| Formula | Symmetry | Case | Theory | Remark | Cleavage energy E_cl [J/m2] |
|---|---|---|---|---|---|
| BiRhBr6 | No. 5 | nanosheet, 3 layers | HSE06+D3 | - | 0.14 |
| ordered Hf0.8Zr0.2Se1.6Te0.4 | No. 8 | nanosheet, 1 layer | rVV10 | - | 0.38 |
| epsilon-InSe | - | nanosheet, 3 layers | r2SCAN+D3(BJ) | - | 0.25 |
| AgSeO3 | No. 11 | nanosheet, 1 layer | r2SCAN+D3(BJ) | - | 0.60 |
| TaVMo2O11 | No. 160 | nanosheet, 1 layer | r2SCAN+D3(BJ) | - | 0.56 |
| CoSb2O3Br2 | No. 2 | nanosheet, 2 layers | r2SCAN+rVV10 | not the ground state | 0.29 |
| TaW4S8Se2 | Cm | sheet, 1 layer | r2SCAN+D3(BJ)-ATM | - | 0.34 |
| Hf4ZrSe10 | C2/m | sheet, 2 layers | PET-OMAD-S+D3(BJ) (machine-learned potential) | - | 0.76 |
| Bi2Te3 | No. 160 | nanosheet, 2 layers | rVV10 | - | 0.41 |
| TaS2H | R3m | sheet, 4 layers | r2SCAN+D3(BJ) | - | 0.44 |
| GaS | No. 12 | nanosheet, 2 layers | rVV10 | - | 0.35 |
| AsSe2 | No. 12 | nanosheet, 5 layers | r2SCAN+rVV10 | - | 0.35 |
| SiSTe | No. 14 | nanosheet, 2 layers | PET-OMAD-S+D3(BJ) (machine-learned potential) | - | 0.44 |
| In2PbF4 | No. 139 | nanosheet, 1 layer | vdW-DF3-opt1 | - | 0.42 |
| Ni2AsSe2 | No. 194 | nanosheet, 1 layer | r2SCAN+D3(BJ) | - | 0.60 |
| Nb2Mo2O11 | No. 166 | nanosheet, 1 layer | r2SCAN+D3(BJ) | - | 0.51 |
| HfZr2S3Se3 | No. 8 | nanosheet, 2 layers | r2SCAN+D3(BJ) | - | 0.35 |
| ordered HfS1.5Se0.5 | No. 6 | nanosheet, 1 layer | PET-OMAD-S+D3(BJ) (machine-learned potential) | - | 0.66 |
| SbSeCl | P3m1 | sheet, 3 layers | PET-MAD-S 1.6+D3(BJ) (machine-learned potential) | - | 0.34 |
| AlPS4 | No. 12 | nanosheet, 2 layers | rVV10 | - | 0.35 |
| MoReS4 | No. 7 | nanosheet, 2 layers | r2SCAN+D3(BJ) | - | 0.48 |
| ZrSe2 | No. 186 | nanosheet, 3 layers | r2SCAN+D3(BJ) | - | 0.34 |
| Sr2CaI6 | No. 12 | nanosheet, 1 layer | vdW-DF2 | - | 0.19 |
| SiTe | No. 36 | nanosheet, 1 layer | PET-OMat-S+D3(BJ) (machine-learned potential) | - | 0.43 |